{"compound": "rhombohedral Y2Fe17", "space_group": "R-3m", "method": "DFT (r2SCAN)", "closest Fe–Fe contact distance [Å]": 2.39, "shortest Y–Fe distance [Å]": 3.00}
{"compound": "Cs8As2Te", "space_group": "Immm", "method": "r2SCAN+rVV10", "⟨V_Bader⟩(Cs) [Å^3]": 39.7, "⟨V_Bader⟩(As) [Å^3]": 54.8, "⟨V_Bader⟩(Te) [Å^3]": 60.8}
{"compound": "MgNb2Rh3Sb3", "space_group": "Cc, monoclinic", "method": "hybrid DFT (HSE06)", "computed energy band gap [eV]": 1.34}
{"compound": "C10H14ClMnN5O5", "space_group": "P-1, triclinic", "method": "r2SCAN+rVV10", "formation energy relative to the convex hull [meV/atom]": 310, "E_coh [eV atom⁻¹]": 4.58, "volumetric mass density [g cm⁻³]": 1.82}
{"compound": "Rb5IO6", "space_group": "C2/m, monoclinic", "method": "DFT (r2SCAN)", "mh* at 5° from [101] [m₀]": 5.4, "mh* at 8° from [10−1] [m₀]": 11, "effective hole mass parallel to b [m₀]": 23}
{"compound": "V3O4F2", "space_group": "P-1", "method": "r2SCAN+U", "me* (DOS) [m₀]": 3.3, "Nc at 300 K [cm⁻³]": 1.5e+20, "spacing of the two lowest conduction bands in the spin channel of the CBM [eV]": 0.01, "absolute energy difference between the majority- and minority-spin conduction band edges [eV]": 1.19, "hole effective mass [m₀]": 4.2, "density of states effective mass of holes [m₀]": 3.1}
{"compound": "LiSrPuSe3", "space_group": "P21/m", "method": "r2SCAN+rVV10", "effective hole mass parallel to b [m₀]": 0.25, "hole eff. mass (a direction) [m₀]": 0.98}
{"compound": "YScSi", "space_group": "I4/mmm, tetragonal", "method": "DFT (r2SCAN)", "net magnetization [μ_B/atom]": 0.28}
{"compound": "NOCl", "space_group": "P2_1/c, monoclinic", "method": "r2SCAN+rVV10", "size of the Cl NMR quadrupolar coupling CQ [MHz]": 22.7, "highest-frequency Cl NQR line [MHz]": 12.4, "principal component of the electric field gradient at the oxygen site [×10²¹ V/m²]": 3.61, "asymmetry parameter of the electric field gradient at O": 0.79, "size of the O NMR quadrupolar coupling CQ [MHz]": 2.24, "highest-frequency O NQR line [MHz]": 0.613}
{"compound": "La2AgGa", "space_group": "P4/mmm", "method": "DFT (r2SCAN)", "⟨q_Bader⟩(La) [e]": 1.23, "⟨q_Bader⟩(Ag) [e]": -1.14, "⟨q_Bader⟩(Ga) [e]": -1.32}
{"compound": "Rb3Bi2USe6", "space_group": "C2/m, monoclinic", "method": "r2SCAN+rVV10", "me* (DOS) [m₀]": 1.0, "Nc at 300 K [cm⁻³]": 2.6e+19, "spacing of the two lowest conduction bands in the spin channel of the CBM [eV]": 0.40, "density of states effective mass of holes [m₀]": 16, "hole effective density of states (Nv) at 300 K [cm⁻³]": 1.6e+21, "E(VB) − E(VB−1) in the spin channel of the valence-band maximum [eV]": 0.05}
{"compound": "NiSnAs", "space_group": "P2_1/c, monoclinic", "method": "DFT (r2SCAN)", "ρλ along the worst axis [×10⁻¹⁶ Ω m²]": 56.4}
{"compound": "RbTlGeS3", "space_group": "C2/m, monoclinic", "method": "r2SCAN+rVV10", "electron effective mass along b [m₀]": 0.79, "electron effective mass at 17° from the a axis [m₀]": 0.93, "electron effective mass along a direction 17° from the reciprocal axis c* [m₀]": 2.4}
{"compound": "Gd2Zn(SO4)2(TeO3)2", "space_group": "P-1", "method": "DFT (r2SCAN)", "elastic constant C24 [GPa]": -0.5, "elastic constant C25 [GPa]": -9.1, "elastic constant C26 [GPa]": -0.4, "elastic constant C34 [GPa]": 8.9, "elastic constant C35 [GPa]": -1.6, "elastic constant C36 [GPa]": 11.4}
{"compound": "CdSO3-II", "space_group": "P21/c", "method": "r2SCAN shifted to the HSE06 gap", "long-wavelength refractive index": 1.75, "optical permittivity ε_opt": 3.08, "refractive index at a wavelength of 589 nm": 1.78, "birefringence in the long-wavelength limit": 0.054, "589 nm birefringence": 0.056, "Vd": 42}
{"compound": "SrFeF5", "space_group": "P21/c", "method": "r2SCAN+U", "mean local plus induced spin moment per Fe atom [μB]": 5}
{"compound": "C14H26NiO6", "space_group": "P-1, triclinic", "method": "r2SCAN+rVV10", "saturation magnetisation μ_0M_s [T]": 0.061}
{"compound": "GaVO4", "space_group": "Cmcm", "method": "hybrid DFT (HSE06)", "computed smallest valence-to-conduction band separation at the same k-point [eV]": 4.85, "computed Eg (with SOC) [eV]": 4.76}
{"compound": "PbSO3", "space_group": "Pnma, orthorhombic", "method": "DFT (r2SCAN)", "CBM effective mass [m₀]": 1.10}
{"compound": "Pd4Au4Sn", "space_group": "I4/mmm, tetragonal", "method": "DFT (r2SCAN)", "volume-normalized absorption cross section of a small nanosphere in water (400–700 nm) [μm²/μm³]": 19, "volume-normalized absorption cross section of a small nanosphere in water (700–1350 nm) [μm²/μm³]": 4.7}
{"compound": "Zr2CrCo3", "space_group": "R-3m, rhombohedral", "method": "DFT (r2SCAN)", "saturation magnetisation μ_0M_s [T]": 0.67, "spin polarization of the density of states at the Fermi level [%]": 4}
{"compound": "MgSnAsP", "space_group": "I2_12_12_1, orthorhombic", "method": "r2SCAN+rVV10", "incompressibility [GPa]": 59}
{"compound": "EuSn2Br6", "space_group": "R-3m, rhombohedral", "system": "recoil-free γ-ray resonance absorption by tin-119", "method": "r2SCAN+rVV10", "δIS (Sn, rel. to CaSnO3 or SnO2) [mm/s]": 4.26, "electric quadrupole splitting at the tin nucleus [mm/s]": -0.15, "principal component of the electric field gradient at the tin site [×10²¹ V/m²]": 1.82, "asymmetry parameter of the electric field gradient at Sn": 0.00}
{"compound": "NiRhPt2", "space_group": "P4/mmm, tetragonal", "method": "DFT (r2SCAN)", "⟨V_Bader⟩(Ni) [Å^3]": 9.9, "⟨V_Bader⟩(Rh) [Å^3]": 13.7, "⟨V_Bader⟩(Pt) [Å^3]": 15.9}
{"compound": "Cs2AgP2O7", "space_group": "Cc, monoclinic", "method": "hybrid DFT (HSE06)", "size of the largest magnetic moment inside any silver atomic sphere [μB]": 0.52}
{"compound": "Y3Ni6Zn5", "space_group": "Immm, orthorhombic", "method": "DFT (r2SCAN)", "Y 4d orbital occupancy per atom": 2.5, "barycentre of the filled part of the Y 4d band referenced to the Fermi energy [eV]": -2.55, "Ni 3d orbital occupancy per atom": 9.0, "barycentre of the filled part of the Ni 3d band referenced to the Fermi energy [eV]": -1.82, "Zn 3d orbital occupancy per atom": 9.9, "barycentre of the filled part of the Zn 3d band referenced to the Fermi energy [eV]": -7.31}
{"compound": "LaSc2Mg3", "space_group": "P4/mmm, tetragonal", "method": "DFT (r2SCAN)", "ρλ along the worst axis [×10⁻¹⁶ Ω m²]": 36.8}
{"compound": "Ca2PtGe", "space_group": "P2_1/m, monoclinic", "method": "DFT (r2SCAN)", "modulus of rigidity [GPa]": 20.1, "elastic modulus [GPa]": 53.5, "negative ratio of transverse to axial strain": 0.33, "volumetric mass density [g cm⁻³]": 5.83, "bulk modulus under hydrostatic loading [GPa]": 50.3, "universal elastic anisotropy index": 0.80}
{"compound": "C8H3F2NO", "space_group": "P212121", "method": "r2SCAN+rVV10", "CBM effective mass [m₀]": 7.00}
{"compound": "CaRhSn", "space_group": "P-62m, hexagonal", "method": "DFT (r2SCAN)", "bare plasma frequency ωpl [eV]": 3.37, "RMS Fermi velocity [×10⁵ m/s]": 4.42, "interconnect figure of merit ρλ [×10⁻¹⁶ Ω m²]": 22.0, "min. plasma freq. [eV]": 2.43, "max. plasma freq. [eV]": 3.75, "product of resistivity and electron mean free path along the most favourable axis [×10⁻¹⁶ Ω m²]": 19.5}
{"compound": "Na2MnH9", "space_group": "P-62m", "method": "r2SCAN shifted to the HSE06 gap", "long-wavelength refractive index": 1.81, "optical permittivity ε_opt": 3.27, "refractive index at a wavelength of 589 nm": 1.84, "birefringence in the long-wavelength limit": 0.001, "589 nm birefringence": 0.000, "Vd": 33}
{"compound": "C12H12F5NO4Ti", "space_group": "P-1, triclinic", "method": "r2SCAN+rVV10", "⟨q_Bader⟩(N) [e]": -1.12, "⟨q_Bader⟩(H) [e]": 0.04, "⟨q_Bader⟩(Ti) [e]": 2.28, "⟨q_Bader⟩(C) [e]": 0.53, "⟨q_Bader⟩(O) [e]": -1.17, "⟨q_Bader⟩(F) [e]": -0.67}